According to r2SCAN+rVV10, the MnF2(100) [P42/mnm]/K2MgH4(001) [I4/mmm] interface has a work of separation of 0.41 J/m², a d_min (film–substrate) of 1.79 Å and an interface dipole of 1.74 eV. At the r2SCAN+rVV10 level, the Ti5Si3(10-10) [P63/mcm]/MgTi2O5(001) [Cmcm] interface shows a d_min (film–substrate) of 1.90 Å and an interface dipole of -0.17 eV. According to r2SCAN+rVV10, the NiSi2(111) [Fm-3m]/BaO2(001) [I4/mmm] interface has a d_min (film–substrate) of 1.56 Å and an interface dipole of -0.21 eV. At the r2SCAN+rVV10 level, the Zr2Si(001) [I4/mcm]/NbN(100) [Fm-3m] interface shows a work of separation of 2.91 J/m², a d_min (film–substrate) of 2.24 Å and a contact potential difference (CPD) of 0.88 eV. According to DFT-r2SCAN, Mg in place of Al, Ga or In at the interface of In0.5Al0.5As on In0.5Ga0.5As(001) (1.44×10¹⁴ per cm²) has a ΔE (substituting for In in bulk In0.5Ga0.5As, relative to the main interface site) of 0.08 eV, a ΔE (substituting for Ga in bulk In0.5Ga0.5As, relative to the main interface site) of -0.03 eV, an energy with respect to the principal interfacial site when replacing Ga in the eighth atomic plane of In0.5Ga0.5As of -0.03 eV, a relative energy E_rel at the indium site in the 4th atomic plane of In0.5Ga0.5As (main interface site as reference) of 0.11 eV, a relative energy E_rel at the gallium site in the 4th atomic plane of In0.5Ga0.5As (main interface site as reference) of 0.00 eV and an energy at the Ga site in the second atomic layer of In0.5Ga0.5As relative to the main interface site of 0.00 eV. At the r2SCAN+rVV10 level, the Au(111) [Fm-3m]/ZrO2(210) [Pca21] interface shows a d_min (film–substrate) of 2.23 Å and an interface dipole of 0.59 eV. According to DFT-r2SCAN, Y2C on Si(111) has an interface energy of -0.70 J/m². According to r2SCAN with hybrid band edges, amorphous Mg2Nb2O7 in contact with GaN (remark: a learned potential made the glass; this method failed a lab check: barrier for electrons) has a conduction-band edge of Mg2Nb2O7 above that of GaN of 1.04 eV. At the r2SCAN+rVV10 with HSE06 band edges level, Ti5Si4(100) [P41212]/AlSb(110) [F-43m] (remark: this method failed a lab check: a barrier's change between two metals on one substrate) shows a Schottky barrier to the conduction band of 1.19 eV and a Schottky barrier to the valence band of 0.36 eV. At the r2SCAN+rVV10 with HSE06 band edges level, Hf2N2S(0001) [P-3m1] on top of GaGeTe(0001) [R-3m] shows a valence-band edge of Hf2N2S above that of GaGeTe of -1.27 eV and a conduction-band edge of Hf2N2S above that of GaGeTe of -0.33 eV. According to r2SCAN+rVV10, the SrZrO3(010) [Pnma]/WN(10-10) [P-6m2] interface (remark: it rests on a soft mode; an idealized interface; this method failed its lab check) has an inverse interface capacitance (electronic and ionic response) of 1.5 m²/F and a relaxed-ion EOT penalty of 0.5 Å. At the DFT-r2SCAN level, the Ti2In5/ZnS(001) contact shows an interface energy of 0.44 J/m².